DFT results

With PBEsol, we obtain for the (110) surface of CrCo2Al (Fm-3m) (4.0 Å film) a surface energy of 2.4 J m⁻².

With PBEsol, we obtain for Fe<sub>2</sub>CoNiB<sub>2</sub> (Cm) a total magnetic moment per atom of 0.8 Bohr magnetons per atom.

With HSE06, we obtain for NaMgF<sub>3</sub> (Pm-3m) a calculated E<sub>g</sub> of 8.1 eV.

With LDA, we obtain for Sb<sub>Se</sub> (site 1 of 3) in Pt<sub>2</sub>SSe<sub>3</sub> (P3m1) (1 in 12) (remark: doubtful: it includes the strain energy of another functional's geometry) a substitution energy of 0.3 eV.

Calculations on a (110) surface slab of RuIrSi<sub>2</sub> (about 15 Å thick) with PBEsol yield a vacuum work function of 4.9 eV.

Calculations on the (0001) face of α-Al<sub>2</sub>O<sub>3</sub> (R-3c) (4.3 Å film) with LDA (remark: doubtful: it includes the strain energy of another functional's geometry) yield a surface energy of 2.3 J m⁻². Experiment gives Al2O3 (R-3c) a mean surface energy of 1 J/m² (from equilibrium with liquid nickel, sessile drop).

With MS2, we obtain for neutral V<sub>Si</sub> (site 4 of 8) in GeSi<sub>4</sub> (R3m) (40-atom cell) a calculated energy gap between occupied and unoccupied states of 0.000 eV.

Calculations on the (0 0 1) face of bunsenite (NiO) (8.4 Å film) with PBE (remark: not the ground state) yield a surface energy of 0.6 J m⁻².